Simulation summary

r²SCAN gives a film, in (100) orientation, of NNiSiY (slab thickness of about 7 Å, indexed in the ordered cell, Ni atoms nearest the surface replaced with Cu) (remark: doubtful) a net magnetic moment μ of 0.1 μB per atom.
HSE gives Au substituting for Hg (site 2 of 2) in MgHgSe2 (P1) (12.5% Au) a calculated maximum gap around the Fermi energy of 0.978 eV, a calculated electronic gap between occupied and empty levels of 0.978 eV, a total spin magnetic moment of the cell of 1 Bohr magnetons and a largest atomic spin magnetic moment of 0.319 Bohr magnetons.
GGA-PBEsol gives intermetallic CaPdCuZn (No. 160) (remark: without LO-TO splitting) a maximum zone-center phonon frequency (no LO-TO splitting) of 228 cm^-1.
HSE gives a (110) slab of chalcopyrite zinc tin nitride (8.4 Å thick film) a γ_surf of 1.7 J/m2.
GGA-PBEsol predicts that gallium monophosphide (GaP) (No. 136) has a bulk modulus B0 of 77 GPa. Experimentally, GaP (F-43m) has a bulk modulus of 88.3 GPa.
r2SCAN+rVV10 gives Cd3In2O6 (cadmium indium oxide) (No. 160) a calculated maximum gap around the Fermi energy of 0.401 eV and a calculated electronic gap between occupied and empty levels of 0.401 eV.
r²SCAN gives a (010) slab of S2SeSn6Te3 (No. 12) (6.4 Å thick film) a work function of 4.3 eV.
GGA-PBEsol gives a (001) slab of Ti2VGe6 (titanium vanadium germanide) (No. 21) (20.0 Å thick film) a work function of 4.0 eV.
vdW-DF-cx predicts that a bromine dopant on a selenium site (3-fold site) in LaZr4Se8 (lanthanum zirconium selenide) (No. 166) (1 out of 16) has a N(E) within ~0.4 eV of EF of 0.499 states/eV per atom.
GGA-PBEsol predicts that an antimony dopant on a selenium site (site 1 of 3) in Cd7Se3Te4 (No. 160) (1 out of 9) (remark: doubtful: the moment doesn't fit the electron count, so bands are partly filled on this k-mesh) has a total spin magnetic moment of the cell of 0.506 Bohr magnetons and a largest atomic spin magnetic moment of 0.083 Bohr magnetons.
optB86b-vdW gives a gold dopant on a nickel site in intermetallic WNi4 (No. 12) (1 out of 24) a N(E) within ~0.4 eV of EF of 0.967 states/eV per atom.
r²SCAN gives a neutral Ni-on-Co antisite (11-fold site) in Fe2Co2PtNi (P3m1) (36-atom cell) a N(E) within ~0.4 eV of EF of 0.555 states/eV per atom, a spin polarization near the Fermi level of -55.09 %, a total spin magnetic moment of the cell of 62.22 Bohr magnetons and a largest atomic spin magnetic moment of 3.141 Bohr magnetons.
r²SCAN gives a neutral As-on-Rh antisite (12-fold site) in SrRh6As4 (P-6m2) (33-atom cell, from the pure elements) a formation energy E_f of 2.6 eV.
r2SCAN+D3(BJ) predicts that Pd6AlIn (Fm-3m) has a N(E) within ~0.4 eV of EF of 0.692 states/eV per atom.
SevenNet-l3i5 (machine-learned potential) gives neutral carbon in an interstitial position in Ti3B2 (titanium boride) (No. 127) (in the boron-rich limit, using a cell of 30 atoms) a formation energy E_f of -0.5 eV.
AM05 gives Au3KLiNaP2 (No. 160) (remark: doubtful: the cell and its end members may not have kept one structure) a mixing energy relative to KNa2Au3P2 and KLi2Au3P2 in the R-3m structure of 4.675 meV/atom.
GGA-PBEsol predicts that Co3RhNi4Cu6 (Pm) has a cell volume per atom of 11 A^3/atom.
rVV10 gives SnGe3Te4 (Amm2) (remark: doubtful: it relaxed to a cell whose proportions differ from the given one's by over 8%) a cell volume per atom of 31 A^3/atom.
HSE predicts that a carbon dopant on a boron site in magnesium boronitride (Mg3BN3) (No. 123) (1 out of 8) (remark: doubtful: it includes the strain energy of another functional's geometry) has a substitution energy E_sub of 3.4 eV.
HSE gives a scandium dopant on a tantalum site (site 1 of 2) in intermetallic Ta3NbW4 (No. 47) (dopant: Sc, 16.7%) a N(E) within ~0.4 eV of EF of 0.728 states/eV per atom.
DFT-LDA predicts that a neutral vacant arsenic site (site 4 of 5) in Al5As5GaSb (No. 6) (48-atom simulation cell) (remark: doubtful: the moment doesn't fit the electron count, so bands are partly filled on this k-mesh) has a total spin magnetic moment of the cell of 0.796 Bohr magnetons and a largest atomic spin magnetic moment of 0.042 Bohr magnetons.
GGA-PBEsol predicts that Ba2Sr4Bi3O2 (barium strontium bismuth oxide) (No. 139) has an elastic constant C33 of 57.53 GPa, an elastic constant C44 of 13.34 GPa, a Voigt-Reuss-Hill Poisson ratio ν_VRH of 0.301, an isotropic aggregate VP of 3.114 km s⁻¹, a vt (polycrystal) of 1.660 km s⁻¹ and a θD from elastic constants of 174.3 K.
HISS predicts that the (100) surface of CoPd3Ni4 (I4/mmm) (7.4 Å film) (remark: doubtful: the cells may be in different spin or electronic states, so their differences needn't come from the stated change) has a N(E) within ~0.2 eV of EF of 0.244 states/eV per atom, a spin polarization near the Fermi level of -9.77 % and a largest atomic spin magnetic moment of 1.950 Bohr magnetons.
HSE gives a bismuth dopant on a titanium site in r-Al2Ti (1 out of 8) a N(E) within ~0.4 eV of EF of 0.387 states/eV per atom.